DFT-PBEsol predicts that the point defect V_{Cd}⁰ (site 1 of 2) in Mg₃Cd₃Zn₂O₈ in Amm2 (supercell size: 32 atoms, reference: pure elements) (remark: doubtful) has a formation energy of 3.24 eV.
optB88-vdW gives the point defect Nᵢ⁰ in ScCu₄Al in F4̄3m (supercell size: 24 atoms, reference: pure elements) (remark: doubtful: it includes the strain energy of another functional's geometry) a formation energy of 0.07 eV.
PET-OMat-S (machine-learned potential) predicts that the point defect V_{N}⁰ (site 4 of 5) in Ti₃Cr₃CN₅ in P3m1 (supercell size: 48 atoms, reference: pure elements) (remark: not the ground state) has a formation energy of 0.89 eV.
DFT-r2SCAN predicts that the point defect V_{As}⁰ (site 1 of 3) in Ga₅AlAs₆ in P31m (supercell size: 36 atoms, reference: pure elements) has a formation energy of 3.85 eV.
MACE-MPA-0 (machine-learned potential) gives the point defect Bi_{Br}⁰ in a sheet of bismuth selenobromide (supercell size: 36 atoms, reference: pure elements) a formation energy of 1.89 eV.
DFT-r2SCAN gives the point defect V_{Ti}⁰ in Ti₄TaN₄ in I4/m (supercell size: 36 atoms, reference: pure elements) a formation energy of 3.66 eV.
SCAN+rVV10 gives the point defect V_{As}⁰ in InAl₃As₂Sb₂ in Cmm2 (supercell size: 32 atoms, reference: pure elements) (remark: doubtful: it includes the strain energy of another functional's geometry) a formation energy of 3.54 eV.
optB88-vdW gives the point defect Moᵢ⁰ in TaMoS₂Se₂ in P3m1 (supercell size: 36 atoms, reference: pure elements) (remark: doubtful: it includes the strain energy of another functional's geometry) a formation energy of 2.84 eV.
SevenNet-0 (machine-learned potential) predicts that the point defect Na_{Hg}⁰ in CsNaHgTe₂ in I4̄m2 (supercell size: 45 atoms, reference: pure elements) has a formation energy of -1.01 eV.
DFT-PBEsol predicts that the point defect Sb_{Pd}⁰ (site 2 of 5) in Pd₁₄InSb in P4/mmm (supercell size: 32 atoms, reference: pure elements) has a formation energy of -1.61 eV.
AM05 gives the point defect V_{H}⁰ (site 3 of 3) in RbKCaH₄ in I4mm (supercell size: 35 atoms, reference: pure elements) (remark: doubtful: it includes the strain energy of another functional's geometry) a formation energy of 1.63 eV.
HSE06+D3(BJ) predicts that the point defect Ge_{Sn}⁰ (next to 3 S and 3 Se) in SnGeSSe₃ in P3m1 (supercell size: 36 atoms, reference: pure elements) (remark: doubtful: it includes the strain energy of another functional's geometry) has a formation energy of 0.87 eV.
DFT-PBEsol predicts that a neutral Ga-on-Zn antisite in BaZnGa in Pnma (24-atom cell, from the pure elements) has a formation energy of -0.56 eV.
DFT (LDA) predicts that the point defect V_{O}⁰ (site 2 of 3) in CaMoSiO₅ in C2/c (supercell size: 32 atoms, reference: pure elements) (remark: doubtful: it includes the strain energy of another functional's geometry) has a formation energy of 6.08 eV.
DFT (LDA) predicts that the point defect V_{Se}⁰ in CdZn₅S₃Se₃ in R3 (supercell size: 24 atoms, reference: pure elements) has a formation energy of 2.83 eV.
vdW-DF3-opt2 predicts that a neutral H interstitial in Ge8S3Te5 in Pm (32-atom cell, from the pure elements) (remark: doubtful: it includes the strain energy of another functional's geometry) has a formation energy of 1.16 eV.
r2SCAN+D3(BJ) gives a neutral N vacancy (site 8 of 8) in Y3Sc2In3N8 in Cm (32-atom cell, from the pure elements) a formation energy of 2.99 eV.
MACE-MPA-0 (machine-learned potential) predicts that a neutral Co vacancy (6-fold site) in Co5NiSe8 in I-4m2 (28-atom cell, from the pure elements) has a formation energy of 1.52 eV.
DFT-r2SCAN predicts that the point defect Ag_{In}⁰ in CaAuAgIn in F4̄3m (supercell size: 32 atoms, reference: pure elements) (remark: doubtful) has a formation energy of 0.53 eV.
PET-OMat-S (machine-learned potential) gives the point defect Pd_{Al}⁰ in Zr₃PdNiCuAl₃ in P6̄ (supercell size: 27 atoms, reference: pure elements) a formation energy of 0.16 eV.
MACE-MPA-0 (machine-learned potential) gives the point defect Cu_{Ag}⁰ in AgCu₅ in P4/mmm (in the silver-rich limit, using a cell of 54 atoms) a formation energy of -0.20 eV.
LAK gives a neutral Ru vacancy (site 2 of 2) in NbWRu2O8 in Pmmm (36-atom cell, from the pure elements) (remark: doubtful: it includes the strain energy of another functional's geometry) a formation energy of 2.11 eV.
DFT-HSE06 gives a neutral O vacancy in BaMgO2 in P3121 (36-atom cell, from the pure elements) (remark: doubtful: it includes the strain energy of another functional's geometry) a formation energy of 6.04 eV.
DFT (LDA) predicts that a neutral Zr vacancy in Zr2NiAl8 in P4/mmm (33-atom cell, from the pure elements) (remark: doubtful: it includes the strain energy of another functional's geometry) has a formation energy of 2.14 eV.
BLYP predicts that the point defect V_{Cs}⁰ in Cs₂PdH₂ in Pnnm (supercell size: 30 atoms, reference: pure elements) (remark: doubtful: it includes the strain energy of another functional's geometry) has a formation energy of 2.46 eV.
MACE-MPA-0 (machine-learned potential) gives a neutral Sn vacancy (site 1 of 3) in Sr2CaZn3Sn4 in P-4m2 (30-atom cell, from the pure elements) a formation energy of 0.86 eV.
DFT-r2SCAN predicts that a neutral Ge-on-Sr antisite in SrGeSe3 in C2/m (30-atom cell, from the pure elements) has a formation energy of 4.68 eV.
r2SCAN+SOC predicts that the point defect Zn_{Ga}⁰ in Ir₂ZnGa in P4/mmm (supercell size: 32 atoms, reference: pure elements) has a formation energy of 0.67 eV.
DFT-PBEsol predicts that the point defect V_{In}⁰ in Mg₂TiRh₄In in P4/mmm (supercell size: 32 atoms, reference: pure elements) has a formation energy of 3.92 eV.
PET-OMat-S (machine-learned potential) gives the point defect V_{Mg}⁰ (site 2 of 3) in SrMg₆In₆ in C2/m (supercell size: 26 atoms, reference: pure elements) a formation energy of 0.55 eV.
PET-OMat-S (machine-learned potential) gives the point defect V_{Zn}⁰ (site 4 of 5) in CdZn₇Se₂Te₆ in Pmm2 (supercell size: 32 atoms, reference: pure elements) a formation energy of 2.24 eV.
DFT-HSE06 predicts that the point defect Oᵢ⁰ in MgY₃N in Pm3̄m (supercell size: 40 atoms, reference: pure elements) (remark: doubtful: it includes the strain energy of another functional's geometry) has a formation energy of -5.27 eV.